DFT results

At the optB86b-vdW level, NiCu$_{2}$Zn (space group P4/mmm) shows a DOS near E$_{F}$ (about ±0.2 eV) of 0.287 states/eV per atom and a Fermi-surface average of v$_{F}$ of 6.251 10⁵ m/s.
At the rev-vdW-DF2 level, ZnSn$_{3}$O$_{4}$ (space group P4mm) (remark: doubtful: the cell is unstable against strain in DFT) shows an elastic stiffness coefficient c$_{11}$ of 94.32 GPa, an elastic stiffness coefficient c$_{12}$ of 84.28 GPa, an elastic stiffness coefficient c$_{13}$ of 12.10 GPa, an elastic stiffness coefficient c$_{33}$ of 21.93 GPa and an elastic stiffness coefficient c$_{44}$ of -9.21 GPa.